Computed values

With r2SCAN+U, we obtain for FeCoSiO4 (Imma) a net spin moment of 0.00 μ_B/atom.
Calculations on Li2CoInO4 (C2/m) (pair: In Li) with a learned potential yield a minimum ΔE_swap for one atom pair (MLIP energies and geometries, no DFT relaxation) of 0.81 eV and a machine-learned potential energy difference, lowest competing ordering minus the given structure, in cells relaxed by that potential and not by DFT (smallest cells, or any size if clearly below that structure) of 9 meV atom⁻¹.
Calculations on BeLiGe (P-6m2) with r²SCAN yield a net spin moment of 0.00 μ_B/atom.
Calculations on IrOsTa2Ge2 (P-4m2) with PBE yield a D_calc of 13.45 g/cm3, an energy above the convex hull of competing phases of 60 meV atom⁻¹, a cohesive energy of 6.92 eV/atom and a density of states at the Fermi level of 0.88 per eV per atom.
Calculations on RbF·H2O (Cmce) with r2SCAN+rVV10 yield a calculated min. direct gap of 5.78 eV.
With HSEsol, we obtain for WICl3 (C2/m) a calculated electronic band gap of 1.04 eV.
With r2SCANh, we obtain for La5Lu3Hf8O28 (C2) a formation enthalpy of -3.85 eV/atom.
With r²SCAN, we obtain for TlCe (P4/mmm) a D_calc of 9.62 g/cm3, an energy above the convex hull of competing phases of -35 meV atom⁻¹, a cohesive energy of 3.46 eV/atom and a density of states at the Fermi level of 1.04 per eV per atom.
With PBE, we obtain for ZnAuY (P63/mmc) a formation enthalpy of -0.70 eV/atom.
Calculations on tetragonal CuSrO2 with HSE06 yield an atomic volume of 13.2 Å³ per atom.
With r²SCAN, we obtain for Np2YCN2 (P4/nmm) a D_calc of 10.82 g/cm3, a cohesive energy of 6.24 eV/atom and a density of states at the Fermi level of 0.49 per eV per atom.
Calculations on Ta2BS2 (P-3m1) with r²SCAN yield a calculated electronic band gap of 0.00 eV.
Calculations on LaSrRbI6 (P312) with HSE06 yield a calculated min. direct gap of 3.87 eV.
With r2SCAN+U, we obtain for Fe3Li5F12 (P1) (element: Li) an E_hull after complete Li extraction of 34 meV atom⁻¹.
Calculations on Rb2CoFeO4 (Pc) (transition: Curie) with r2SCAN+U fit to orders, Monte Carlo yield a Curie point from a fit to magnetic orderings of 792 K.
With PBE, we obtain for AuCu3-type In3Y a formation enthalpy of -0.43 eV/atom.
Calculations on CdHgTe2 (I-42d) with r2SCAN+rVV10 yield a calculated electronic band gap of 0.34 eV.
With r2SCAN+rVV10, we obtain for Ca5Se4I2 (R3m) an atomic volume of 29.3 Å³ per atom.
With r2SCAN+rVV10, we obtain for Cd3Tl2PoTe3 (P21/m) an atomic volume of 34.3 Å³ per atom.
With r²SCAN, we obtain for TlPdSm (P-62m) a D_calc of 11.13 g/cm3, an energy above the convex hull of competing phases of -36 meV atom⁻¹ and a density of states at the Fermi level of 0.72 per eV per atom.
Calculations on Pa4C3 (R-3m) with r²SCAN yield a formation enthalpy of -0.45 eV/atom.
With PBEsol+DMFT at 600 K with a fixed double counting, we obtain for Co2Ta4N (Fd-3m) a magnetic-ion character at the poorer band edge in DMFT, set to 0 if gapless or if a wide band determines the gap of 0.0 % and a mean long-time local moment on cobalt in dynamical mean-field theory of 0.4 μ_B.
With r2SCAN+rVV10, we obtain for Hg4O2BrF (P1) an atomic volume of 22.4 Å³ per atom.
Calculations on dicesium trisulfide (Cmc21) with r2SCAN+rVV10 yield a formation enthalpy of -1.02 eV/atom.
Calculations on BiLuO3 (P21/m) with a learned potential, on a structure that the potential relaxed and DFT didn't yield a MLIP-relaxed volume (no DFT relaxation) of 13.81 Å³ per atom, an energy of formation ΔEf from a machine-learned interatomic potential at the geometry optimized with that potential rather than DFT of -2.548 eV/atom and an energy relative to competing phases from a machine-learning potential, on a geometry optimized with the potential but not with DFT of 46 meV atom⁻¹.
Calculations on NiTc3Y2Si4 (P-4m2) with r2SCAN+rVV10 yield a net spin moment of 0.00 μ_B/atom.
Calculations on TiTl2O2F2 (I4/mmm) with HSE06 yield a calculated electronic band gap of 2.95 eV.
With r2SCAN+rVV10, we obtain for Hf8B3Te6 (R-3m) a D_calc of 10.30 g/cm3, a cohesive energy of 5.95 eV/atom and a density of states at the Fermi level of 0.383 per eV per atom.
Calculations on Bi3Sm (P63/mmc) with r2SCAN+rVV10 yield a D_calc of 10.69 g/cm3, an energy above the convex hull of competing phases of 134 meV atom⁻¹ and a density of states at the Fermi level of 0.51 per eV per atom.
Calculations on CoMn6B6 (Cmmm) (double counting: fixed, kelvin: 600) with PBEsol+DMFT at 600 K with a fixed double counting yield a magnetic-ion character at the poorer band edge in DMFT, set to 0 if gapless or if a wide band determines the gap of 0.0 %.
With r²SCAN, we obtain for K2CuPdCl5 (P4/mmm) a calculated min. direct gap of 0.61 eV.
Calculations on thallium bismuth telluride (R-3m) with HSEsol yield a formation enthalpy of -0.32 eV/atom.